Simulation summary

| Compound | Symmetry | Method | Volume [Å³/atom] |
|---|---|---|---|
| Hf₃SnO₈ | I-42m | PET-OMat-S (machine-learned potential) | 11.4 |